First-principles data

Q: What does HSE06@PBE give for BaMg2Sb2 in P-3m1?
A: The calculated VBM–CBM gap is 1.40 eV.

Q: What does DFT (PBEsol) give for B19 WIr (biaxial ε∥ = +1.5%, (001) plane)?
A: The calculated VBM–CBM gap is 0.00 eV.

Task: estimate the DFT-LDA result for HfSiC2 in P3m1, trigonal (+1% [1-100] uniaxial strain).
Answer: calculated VBM–CBM gap 1.24 eV

Q: What does LDA (VWN) give for zinc blende ZnS in F-43m, cubic?
A: The calculated VBM–CBM gap is 1.97 eV.
When it is measured, the band gap is 3.54 eV (sphalerite, 298 K).